[DFT (PBE)] NbLiO3 (P4/mbm, tetragonal): relative energy vs. the R3c polymorph = 104.8 meV atom⁻¹
[DFT (r2SCAN)] ZnGeO3 ilmenite: relative energy vs. the R3c polymorph = -63.56 meV atom⁻¹